Calculated properties

Within SevenNet-l3i5 (machine-learned potential), trigonal Ba1 N2 O8 Zr1 (space group #164) is found to have a formation energy of -1.30 eV per atom.

hexagonal Fe1 Sb1 V1 (space group #194) (-1.5% uniaxial strain along [1-100]) was studied in SevenNet-0 (machine-learned potential) (remark: doubtful: the cells may differ in a second way, such as a distortion that only some of them made, so their differences needn't come from the stated change), where its energy relative to the unstrained cell equals -4.171 meV/atom and its uniaxial stress, positive in tension equals 3.433 GPa.